CuPt-type Ga2AsSb, Sn on the Ga site (Sn_Ga) (next to 1 As and 3 Sb), site fraction 1/14 by GGA-PBE -> electronic density of states near the Fermi level (within about 0.4 eV) 0.119 states/eV per atom
tetragonal Co9S8 in I4/mmm, neutral Co-on-S antisite (Co_S) (4-fold site), cell size N_atoms = 34 by r2SCAN+rVV10 -> electronic density of states near the Fermi level (within about 0.4 eV) 0.442 states/eV per atom, spin polarisation near the Fermi level 5.86 %, net spin magnetic moment per cell 5.731 μB, largest atomic spin magnetic moment 2.157 μB
monoclinic Pt8GeSi3 in C2/m by GGA-PBEsol -> electronic density of states near the Fermi level (within about 0.4 eV) 0.260 states/eV per atom
hexagonal MoTaS2Te2 in P-6m2 by rev-vdW-DF2 -> electronic density of states near the Fermi level (within about 0.4 eV) 0.556 states/eV per atom
cubic PbAg in Pm-3m by rSCAN -> electronic density of states near the Fermi level (within about 0.4 eV) 0.321 states/eV per atom, ΔE_mix vs. Im-3m Pb and Im-3m Ag 85.94 meV atom⁻¹
orthorhombic TiZr2HfN4 in Pmm2 by GGA-PBE -> electronic density of states near the Fermi level (within about 0.4 eV) 0.375 states/eV per atom
theta-Ga2Cu by GGA-PBEsol -> electronic density of states near the Fermi level (within about 0.4 eV) 0.260 states/eV per atom
Li2Mg4PtNi in R-3m, neutral Pt-on-Mg antisite (next to 4 Li, 1 Ni and 3 Pt), 32-atom cell by DFT-LDA -> electronic density of states near the Fermi level (within about 0.4 eV) 0.410 states/eV per atom
tetragonal FeLiP in P4/nmm by vdW-DF-cx -> electronic density of states near the Fermi level (within about 0.4 eV) 0.559 states/eV per atom
Pt2LiAg3H4 in C2 by GGA-PBEsol -> electronic density of states near the Fermi level (within about 0.4 eV) 0.139 states/eV per atom
trigonal Sn4Cu3Au in P-3m1, Ge on the Sn site (Ge_Sn) (next to 3 Au and 3 Cu), doped with 25% germanium by GGA-PBEsol -> electronic density of states near the Fermi level (within about 0.4 eV) 0.333 states/eV per atom
WC-type TaN by GGA-PBE -> electronic density of states near the Fermi level (within about 0.4 eV) 0.055 states/eV per atom